RPBE on rescaled r2SCAN geometries gives the O-P pair (interstitial O and P on Al's site) in Al (space group Fm-3m) (108-site supercell, 4.57 Å apart, sharing 1 host neighbour, O beside 4 Al) (remark: not checked against measurements) an Eb (positive if bound) of 0.033 eV. LC-ωPBE-D3(BJ)/SMD//B3LYP-D4 predicts that the aqueous cleavage of the Si-O bond of Si(CH3)2-O in the ring Si(CH3)2O(SiH2O)3 (a cluster model of a low-k organosilicate) by water (3 further explicit waters, in pure water, direct path with no adduct) (remark: this method missed its lab check; the change with temperature is unreliable) has a log10(k_Eyring/s⁻¹) per bond at 80 °C in pure water of -7.8 and a log10(k_Eyring/s⁻¹) per bond at 160 °C in pure water of -5.8. optB86b-vdW predicts that 5-layer MoS2 (stacking AbA/CaC/AbA/BaB/AbA) (stacking notation starts at the bottom, capitals mark anions) (remark: not checked against measurements; this method probably binds layers somewhat too strongly) has an interlayer binding energy per interface of 25.28 meV/Å². HSE06 on r2SCAN geometries gives an O atom (bonded to 2 In and 1 Ga; 3.11 Å from the defect) at an O vacancy (charge +2; the missing O was bonded to 1 In and 2 Ga; nearest metals In at 2.2 Å, Ga at 2.4 Å, Ga at 3.2 Å, In at 3.7 Å and Ga at 3.8 Å) in amorphous phase of In-Ga-Zn-O with 3:2:1 cation stoichiometry (remark: such values missed their lab check; a learned potential made the glass) a ¹⁷O quadrupolar coupling constant C_Q of 3.69 MHz. HSE06 on r2SCAN geometries gives an O atom (bonded to 2 In and 2 Ga; 3.12 Å from the defect) at an O vacancy holding one H (charge +1; as H on metal; the missing O was bonded to 2 Ga and 1 Zn; nearest metals Ga at 1.7 Å, Ga at 1.7 Å, Zn at 2.6 Å, Ga at 3.5 Å and Zn at 3.5 Å) in amorphous phase of In-Ga-Zn-O with 2:3:1 cation stoichiometry (remark: such values missed their lab check; a learned potential made the glass; includes a lasting rearrangement of the glass) a ¹⁷O quadrupolar coupling constant C_Q of 3.25 MHz. r2SCAN on r2SCAN+rVV10 geometries gives a surface Si atom (bonded to 3 N, and to Cl of the adsorbate; 0.3 Å below the adsorbate-free surface's top heavy atom; Si-N 1.60 to 1.77 Å, Si-adsorbate Cl 2.19 Å) beside intact adsorbed Si2Cl6 on bare β-Si3N4(0001) (coverage 0.67 per nm²) (remark: the surface is metastable, as it has a lower form; partly dissociated, with a bond stretched by over 18%; at best metastable, as a reacted form is lower) a Bader charge on Si in the ground state of 3.00 e and a Bader charge on Si in the core-hole state, including the charge of the hole of 2.82 e. r2SCAN+rVV10 on rev-vdW-DF2 geometries gives an ordered monolayer of the thiol C10H5F17S (R-SH → RS* + H*, R = 1H,1H,2H,2H-perfluorodecyl, H* on a surface anion) on bare tetragonal SrTiO3(001), SrO-ended (1.65 molecules/nm², 1 per cell) (remark: not checked against measurements) a SAM formation energy per molecule vs the unfunctionalized surface and gas-phase precursor (negative if exothermic) of -2.64 eV. rev-vdW-DF2 gives the N(CH3)2 dissociation step Al(N(CH3)2)3* → Al(N(CH3)2)2* + N(CH3)2* on Al/Sc-terminated Al3Sc(111), Cl precoverage 6.9 nm⁻² (simulation cell of 2.03 nm² in the surface plane) (remark: this method missed its lab check on clean surfaces' barriers; the layer rearranges into a higher form than its reference, and a lower one may exist) an ETS − EIS, with the adsorbed reactant as initial state of 0.53 eV. transition-state theory on r2SCAN+rVV10 with PBEsol's prefactor gives a single C adatom on Mo(100) (remark: this method missed its lab check on barriers; probably depends on the cell's size; the slab's magnetism may be an artefact) a site-to-site jump frequency per path along the second-easiest direction at 25 °C of 8.9e-18 s⁻¹, a site-to-site jump frequency per path along the second-easiest direction at 100 °C of 1e-11 s⁻¹, a site-to-site jump frequency per path along the second-easiest direction at 250 °C of 8.1e-05 s⁻¹ and a site-to-site jump frequency per path along the second-easiest direction at 400 °C of 0.55 s⁻¹. rev-vdW-DF2 predicts that Sb substituted for one Si atom in the top plane of the Si-terminated hexagonal MoSi2(10-11) surface (remark: this method missed its lab check on pure metals) has a ΔE for host + SbH3(g) → host with Sb in place of one Si + 3/2 H2(g) + Si(s) of -2.13 eV and a segregation energy ΔE_seg referenced to a like site 4.5 Å beneath the surface (negative values favour this site) of -2.76 eV. r2SCAN molecular dynamics gives one impact of a neutral 15 eV Ar atom on rearranged form of amorphous SiO2 with F (incident along the normal, aimed at a point 0.1 Å from the highest atom, which is F, on a line that passes 0.10 Å from F 0.8 Å above the top and 1.02 Å from Si 0.4 Å below the top, slab at 0 K, depths below the host's highest atom, negative above it) (remark: one trajectory, not a mean; a learned potential made the glass) a nearest-neighbor distance dNN of the projectile at 1.3 fs of 3.24 angstrom, a nearest-neighbor distance dNN of the projectile at 8.9 fs of 2.59 angstrom, a nearest-neighbor distance dNN of the projectile at 16.7 fs of 1.97 angstrom, a nearest-neighbor distance dNN of the projectile at 24 fs of 1.68 angstrom, a nearest-neighbor distance dNN of the projectile at 28.1 fs of 1.75 angstrom and a nearest-neighbor distance dNN of the projectile at 69.5 fs of 3.09 angstrom. r2SCAN on PBEsol geometries predicts that Ru24W36N40 with an amorphous structure (generated by melt quenching) (remark: a learned potential made the glass) has a D(EF) of 0.45 states/(eV atom). PBEsol on HSE06 geometries gives Pt on the Ga site in zinc-blende gallium arsenide (space group F-43m, No. 216) (charge -2, spin 1/2, about Cs symmetry, nucleus: Ga with 4 As at 2.42 to 2.47 Å, 3.89 Å from the atom with the most spin) (remark: the isotropic part lacks core polarization) an A_iso(⁶⁹Ga) of 105 MHz and an axial hyperfine coupling constant b of ⁶⁹Ga (with A∥ = a + 2b) of 3.88 MHz. r2SCAN+rVV10 gives the etch step Cl2(g) → Cl (on the site's neighbour Si and the site's own Sn) + Cl (on the site's own Sn), with the surface's Si-Sn (the named bond) parted (the first reaction of Cl2 near the Sn-Si back bond of (*Si)2SnCl2; once the site has reacted with 1 Cl2; Sn in place of the reacting Si atom) on Si(100)-(2×1), with one Cl on each dimer atom (1.18 nm² cell) (remark: this method missed its lab check on barriers; a higher saddle may lie on the way; another bond may react more easily; includes the strain of a crowded layer) an Ea (from the adsorbed state) of 0.93 eV, a saddle-point energy relative to the separated-reactant asymptote of 0.67 eV, a ΔE‡_rev of 2.90 eV and an overall activation barrier ΔE‡ (largest uphill difference between any state and a subsequent one) of 0.93 eV. RPBE//r2SCAN+rVV10 gives the etch step CH3F(g) → CH3 (on 1 O) + F (on 2 Zr) (CH3F breaking its C-F bond) on bare m-ZrO2(001) (periodic slab with a lateral area of 1.07 nm²) (remark: not checked against measurements; the surface is metastable, as it has a lower form) an Ea (from the adsorbed state) of 1.36 eV, a saddle-point energy relative to the separated-reactant asymptote of 1.28 eV and a ΔE‡_rev of 2.87 eV. PBEsol on r2SCAN+rVV10 geometries predicts that an unsupported (100) nanosheet comprising 6 cationic layers of orthorhombic Pca21-HfO2 (polar c axis, 1×2 lateral cell of 51 Å², no passivation, 1 substitutional Si on Hf in the first cation layer) (remark: the same calculation in r2SCAN+rVV10 missed its lab check; the doped film is only metastable; includes the doped film's leaving its phase with the dopants in the middle) has a segregation energy relative to the film center (negative = favorable) of -0.135 eV per Si. PBEsol on rescaled r2SCAN geometries gives one Cl atom captured by the B monovacancy in titanium diboride (TiB2) (space group P6/mmm, No. 191) (Cl adjacent to 3 B and 6 Ti) (remark: not checked against measurements) a binding energy Eb between the vacancy and the Cl interstitial (zero-point vibrations omitted, positive if binding is favourable) of 6.71 eV and an Eb(Cl–vacancy) for interstitial Cl (positive = bound, incl. r²SCAN ZPE) of 6.75 eV. B3LYP-D4/C-PCM gives the intermediate in the aqueous cleavage of the Si-O bond of Si(OSiH3)(CH3)2-OSiH3 (a cluster model of a low-k organosilicate) by F⁻ with NH4⁺ (3 further explicit waters, etchant at 1 mol/L, its parts already together, associative path; at this point: adduct) a Si–O_LG distance (LG: leaving group) of 1.793 angstrom, a new-bond length d(Si–F) of 1.923 angstrom and a bond angle between the newly attached and departing groups of 173 degrees. BEEF-vdW on rescaled rev-vdW-DF2 geometries predicts that a layer of O adatoms on Pt(111) (10.6 oxygen atoms per square nanometer) (remark: the same calculation in rev-vdW-DF2 missed its lab check on pure metals; the layer reconstructs the surface, and other reconstructions may be lower) has an integral adsorption energy per O atom relative to gaseous H2O − H2, negative if exothermic of 1.63 eV. RPBE ΔSCF on r2SCAN+rVV10 geometries predicts that a Co atom (bonded to 3 C and Co, and to Rh of the surface) of intact adsorbed dicobalt hexacarbonyl tert-butylacetylene on pristine Rh(111) (coverage = 1.01/nm2) (remark: not checked against measurements; partly dissociated, with a bond stretched by over 18%; at best metastable, as a reacted form is lower; less sure for a transition metal in a compound) has a core-level Co 2p3/2 binding-energy shift (relative to Co bonded to 5 C and Co in gaseous CCTBA, after adding the adsorbate-free surface's work function) of -3.01 eV. harmonic transition-state theory on RPBE//rev-vdW-DF2 predicts that the reaction Al(N(CH3)2)2* → Al(N(CH3)2)* + N(CH3)2* on Al-terminated Ni2Al3(10-11) has a log10 of the forward rate coefficient in s⁻¹ at 200 °C of 6.7, a log10 of the forward rate coefficient in s⁻¹ at 300 °C of 8.0, a log10 of the forward rate coefficient in s⁻¹ at 400 °C of 8.8 and a common logarithm of the rate constant of the back reaction in s⁻¹ per site, at 300 °C and unit coverages of 5.3. r2SCAN ΔSCF on r2SCAN+rVV10 geometries gives an F atom (bonded to Ta of the surface) of adsorbed atomic F on uncovered, distorted (100) face of TaN in its cubic phase (coverage = 0.65/nm2) (remark: not checked against measurements; the thin slab distorts; the surface is metastable, as it has a lower form; the slab is probably too thin, so it may be 0.4 eV off) a F 1s BE shift (after adding the work function of the surface without adsorbates, reference: F attached to H in HF vapor) of -6.69 eV, a F 1s BE shift, initial-state part (adsorbate-free surface WF added, reference: F bonded to H in gas-phase HF) of -1.74 eV and a F 1s BE shift due to final-state effects, referenced to F bound to H in HF vapor (WF of the adsorbate-free surface added to the BE) of -4.95 eV. rev-vdW-DF2 predicts that H loss from adsorbed SiH2Cl2 to give SiHCl2* and H* on the Co/Si termination of CoSi(100) after preadsorption of 3.4 CH2CHCH2/nm² (simulation cell of 1.17 nm² in the surface plane) (remark: not checked against measurements; the layer rearranges into a higher form than its reference, and a lower one may exist; an adsorbed state may be short-lived; it may split as it lands) has a reaction energy at infinite separation of the adsorbed species of -0.07 eV. LAK on r2SCAN geometries gives a Ga atom (bonded to 4 O; 2.07 Å from the defect) at an O vacancy holding one H (charge +1; as H on metal; the missing O was bonded to 2 Ga and 1 Zn; nearest metals Ga at 1.5 Å, Ga at 2.1 Å, Zn at 2.3 Å, Ga at 3.3 Å and Ga at 3.4 Å) in amorphous Ga-Zn oxide (Ga:Zn = 1:1) (remark: such values missed their lab check; a learned potential made the glass) a ⁷¹Ga QCC (C_Q) of 20.1 MHz. PBE0-D4//rev-vdW-DF2 predicts that the Bi(O2CCF3)3 crystal (molecules joined by long bonds, space group P21/c, 4 formula units per primitive cell) (remark: the same calculation in rev-vdW-DF2 missed its lab check on differences between like compounds; melting and decomposition are ignored; this method overstates metal-organics' vapor pressures, on average over tenfold; a very soft mode may overstate the entropy and pressure) has a common logarithm of the equilibrium vapor pressure in Pa at 25 °C of -8.9, a common logarithm of the equilibrium vapor pressure in Pa at 175 °C of 0.1, a common logarithm of the equilibrium vapor pressure in Pa at 225 °C of 1.9, a common logarithm of the equilibrium vapor pressure in Pa at 275 °C of 3.3 and a sublimation point at 1 Torr of 506 K. RPBE predicts that tin diffusion along the coincidence-site-lattice interface between rhodium (111) and titanium-terminated TiN(111) (near-coincidence 16:13 cell, rotated through 13.9°, TiN layer under -0.4% and -0.4% in-plane strain) (remark: the same calculation in r2SCAN missed its lab check; an idealized interface) has an energy difference between substitutional Sn and the most stable state of Sn there of 0.00 eV. rev-vdW-DF2 predicts that SiH3SiH(ads) → SiH3(ads) + SiH(ads) on HfSi(210) (Si termination, cell axes b < c < a) (remark: this method missed its lab check; an adsorbate has partly split) has an ETS − EIS, with the adsorbed reactant as initial state of 0.60 eV. RPBE on r2SCAN geometries gives amorphous Ir45Ta55 with one Ir atom replaced by Zr (unweighted average over sites) (remark: not checked against measurements; a learned potential made the glass; only 2 sites gave a value) an energy of substitution with Zr and Ir chemical potentials taken from the bulk elements of 1.07 eV. HSE06 on r2SCAN geometries gives an O atom (bonded to 1 In and 2 Zn; to 1 In and 3 Zn without the defect; 3.08 Å from the defect) at an O vacancy (charge 0; the missing O was bonded to 2 In and 2 Zn; nearest metals In at 1.3 Å, Zn at 2.1 Å, In at 2.4 Å, Zn at 3.1 Å and Zn at 3.1 Å) in amorphous phase of In-Ga-Zn-O with 2:1:3 cation stoichiometry (remark: such values missed their lab check; a learned potential made the glass) a ¹⁷O quadrupolar coupling constant C_Q of 4.98 MHz. ωB97X-D3(BJ) predicts that the gas-phase protolysis TiBr4 + CH3C(O)OH → Ti(CH3C(O)O)Br3 + HBr has a ΔSr(T = 298 K, P = 1 bar) of -8.6 J/(mol K) and a ZPE contribution to the enthalpy of reaction of -13.6 kJ mol⁻¹. optB86b-vdW predicts that a trilayer slab of one MoSe2 layer beneath two WSe2 layers with atomic planes in the sequence AbA CaC AcA from bottom to top (stacking notation starts at the bottom, capitals mark anions, common in-plane lattice imposed on the layers) (remark: not checked against measurements; sensitive to the choice of valence shells) has an interlayer binding energy per interface of 25.10 meV/Å². PBEsol ΔSCF on r2SCAN+rVV10 geometries gives a surface N atom (bonded to 3 Ga, and to C of the adsorbate; 0.1 Å above the adsorbate-free surface's top heavy atom) beside intact adsorbed hexafluoroacetylacetone (enol) on pristine GaN (10-10) facet (coverage = 1.01/nm2) (remark: its lab check passed, but had no case like this; at best metastable, as a reacted form is lower) a binding energy Eb of the nitrogen 1s level with respect to the vacuum level of the surface without adsorbates (calibrated to one measured line) of 402.75 eV and a ΔBE(N 1s) vs. the substrate peak of 0.67 eV.